Computed values

## CoRhAs2P2 (Pc, No. 7)
hybrid DFT (HSE06) results
remark: doubtful: two programs disagree under PBEsol
extinction coefficient at 589 nm: 1.063

## PtAuB2 (F222)
MVS results
remark: doubtful
extinction coefficient at 589 nm: 1.768

## Y2Cu8AlGa3 (P-4m2, No. 115)
DFT-PBEsol results
remark: doubtful
extinction coefficient at 589 nm: 3.336

## Zn6Cd2SeTe7 (Pmm2, No. 25)
DFT (r2SCAN) results
remark: doubtful
extinction coefficient at 589 nm: 0.137
extinction coefficient at 193 nm: 2.303